Calculated properties

Formula & Space group & Case & Theory & Remark & Result \\
\hline
BaEu4Na & P4/mmm, tetragonal & - & r2SCAN meta-GGA & - & density of states within about 0.2 eV of the Fermi level 1.289 states/eV per atom; spin polarisation near the Fermi level 49.55 %; shear modulus (Hill average) 7.02 GPa; Young's modulus (Hill average) 17.49 GPa; elastic constant C11 26.47 GPa; elastic constant C12 -1.35 GPa \\
defect chalcopyrite cadmium thioaluminate & I-4, tetragonal & - & HSE06 hybrid DFT & doubtful: it includes the strain energy of another functional's geometry & formation energy -1.1 eV/atom \\
CsRb2ScP2O8 & P-3m1 & - & GGA-PBEsol & - & formation energy -2.6 eV/atom \\
Sc2PbTiO6 & R3, rhombohedral & (0001) biaxial strain, ε = +2.4% & r2SCAN meta-GGA & - & strain normal to the (0001) plane -2.011 % \\
Cr2Ta2C3 & C2/m, monoclinic & (010) biaxial strain, ε = +2% & HSE06 hybrid DFT & - & volume 11 Å³/atom \\
CaMgBi & I4/mmm, tetragonal & - & GGA-PBEsol & - & density of states within about 0.2 eV of the Fermi level 0.244 states/eV per atom; shear modulus (Hill average) 25.62 GPa; Young's modulus (Hill average) 63.57 GPa; elastic constant C11 75.99 GPa; elastic constant C12 34.87 GPa; elastic constant C13 15.48 GPa \\
Rb4Pt2S2TeSe & Cm & - & revPBE0+SOC & - & theoretical band gap 2.7 eV \\
Mg2BeHgZn2Te3S3 & P1, triclinic & - & GGA-PBEsol & - & electron effective mass 0.15 m_e \\
Zr3Pb & P63/mmc, hexagonal & - & PBEsol+SOC & - & density of states within about 0.2 eV of the Fermi level 0.868 states/eV per atom \\
Sr4Mg2Sb3As & Cm & - & DFT-LDA & doubtful: it includes the strain energy of another functional's geometry & energy of mixing from Sr2MgSb2 and Sr2MgAs2 in the Cmc21 structure 3.615 meV/atom \\
AgSnGaF6 & P312, trigonal & at 10 GPa & r2SCAN meta-GGA & - & volume 13 Å³/atom \\
MoIr5 & Cmmm & at 8 GPa & HSE12s & - & volume 14 Å³/atom \\
CaAuLi & Imm2, orthorhombic & at 4.5 GPa & r2SCAN+SOC & - & volume 20 Å³/atom \\
ScHfN2 & P63/mmc, hexagonal & - & RPA@r2SCAN & - & formation energy -1.9 eV/atom \\
Ca3Ga3Si2NbO14 & P321, trigonal & - & r2SCAN meta-GGA & - & formation energy -2.9 eV/atom \\
NbPdAl & I4mm, tetragonal & - & GGA-PBEsol & - & elastic Debye temperature 431.4 K \\